DFT results

- am-HfO2 with a surface OH concentration of 6.7 per nm², surface Hf atom (bonded to 6 O, and to F of the adsorbate; 3.1 Å below the adsorbate-free surface's top heavy atom) beside intact adsorbed XeF2, areal coverage of 0.84 per square nanometer: HSE06 ΔSCF on r2SCAN+rVV10 geometries (remark: its lab check passed, but had no case like this; one small patch, and a learned potential made the glass; its calibration, in a metal, may not carry over; at best metastable, as a reacted form is lower; less sure for a transition metal in a compound) EB(Hf 4f7/2) (adsorbate-free surface E_vac = 0, calibrated to one experimental line) 20.95 eV
- (101)-oriented α-cristobalite SiO2 with a single-silanol surface concentration of 4.9 × 10¹⁴ cm⁻², Hf atom (in C9H17HfN2O3; bonded to 2 N and 5 C, and to O of the surface) of the adsorbed product of the step O-Hf(C5H5)(NMe2)2* + O3 → O-Hf(C5H5)(NMe2)(NMeCH2-OOOH)* (earlier: HfCp(NMe2)3 binds at O-H and loses NMe2 as HNMe2), areal coverage of 0.61 per square nanometer: r2SCAN ΔSCF on r2SCAN+rVV10 geometries (remark: its lab check passed, but had no case like this; its calibration, in a metal, may not carry over; the product may have lower forms; less sure for a transition metal in a compound) EB(Hf 4f7/2) (adsorbate-free surface E_vac = 0, calibrated to one experimental line) 21.63 eV